Computed values

compound	symmetry	method	remark	net magnetization [μB/atom]
AcOF	P4/nmm	DFT-r2SCAN	-	0.00
Ti5SnBS3	P63mc	DFT-PBE	-	0.00
SnRh2U2	No. 127	DFT-PBE	-	0.00
TiCu2O3	No. 11	DFT-HSE06	-	0.00
Tl2AgScF6	Fm-3m	DFT-r2SCAN	-	0.00
VCr2F6	No. 5	PBE+U	-	0.56
Mn3Ru3SiAs2	P-62m	DFT-r2SCAN	-	1.46
CsCu4Se4	I4/m	DFT-r2SCAN	-	0.00
Mn2NiGeO6	No. 148	r2SCAN+rVV10	-	0.00
NiMg2H4	No. 12	DFT-r2SCAN	-	0.00
Hf6Sc2Lu	No. 8	DFT-r2SCAN	-	0.00
Co3Na2S4	No. 8	DFT-r2SCAN	-	0.33
AgSr2Si3	No. 69	DFT-r2SCAN	-	0.00
Mn6Mg2CaP6	No. 164	r2SCAN+rVV10	-	0.00
FeNaCs2Cl6 double perovskite	-	DFT-PBE	-	0.00
Rb3As7	No. 8	HSEsol	-	0.00
Nb3Pd4Sb4	P-43m	DFT-PBE	-	0.24
Ga3K	No. 119	DFT-r2SCAN	-	0.00
AcBO3	No. 62	DFT-r2SCAN	-	0.00
GdMg4Pd3Ag2	P2/m	DFT-r2SCAN	-	0.00
PbLi4O4	No. 215	DFT-HSE06	-	0.00
SnCdCa	No. 189	DFT-PBE	-	0.00
CdNaCsO2	No. 15	DFT-r2SCAN	-	0.00
SrGaSn	P-6m2	DFT-r2SCAN	-	0.00
CdCu4BaO4	No. 20	DFT-r2SCAN	-	0.00
NiAgCl3	No. 161	r2SCAN+U	-	0.00
Mn6CaO10	No. 5	PBE+U	-	0.94
LuEuN2	No. 129	DFT-r2SCAN	-	1.50
HgBaNa2P2	No. 26	r2SCAN+rVV10	-	0.00
WVYPbO8	No. 82	DFT-r2SCAN	-	0.00
Pt2HfGa	P63/mmc	DFT-r2SCAN	-	0.00
LiNdSb2	P4/nmm	r2SCAN+rVV10	4f moments left out	0.00